{"compound": "IrNi9Co2", "space_group": "P4/mmm", "system": "recoil-free γ-ray resonance absorption by iridium-193", "method": "r2SCAN meta-GGA", "QS(Ir) [mm/s]": -0.51, "Vzz(Ir) [×10²¹ V/m²]": -3.29, "Ir quadrupolar asymmetry parameter ηQ": 0.00}